First-principles data

| crystal | space group | theory | average volume per atom [Å³ per atom] |
|---|---|---|---|
| tetragonal CsAg₂OCl | P4/mmm, #123 | PBEsol | 23.5 |